First-principles data

* Ag4 Pd1 Sn1 (C2/m): HSE calculated band gap 0.0 eV
* Cu2 Ni1 Sc3(010) surface (Cmmm), thickness t = 6.7 Å: HSE calculated band gap 0.0 eV